Calculated properties

ordered In0.5Al0.5As (Amm2), Si_As defect (next to 1 As), on 1 of 18 sublattice sites; r²SCAN (remark: doubtful: it includes the strain energy of another functional's geometry); ΔE_sub 0.42 eV
V2NAs (P6_3/mmc); GGA-PBEsol; DOS within ~0.2 eV of EF 0.721 states/eV per atom; modulus of rigidity (Hill average) 103.9 GPa; Young's modulus E in the Hill approximation 270.0 GPa; second-order elastic constant C11 336.0 GPa; second-order elastic constant C12 150.2 GPa; second-order elastic constant C13 170.0 GPa
Cs2TaBr6 (Fm-3m), neutral Ta vacancy, 36-atom cell, from the pure elements; r²SCAN+SOC; E_form 3.76 eV
Fe2Co3Ni4 (C2/m), (001) facet, d_slab = 10.5 Å; r²SCAN; calculated band-gap energy 0.00 eV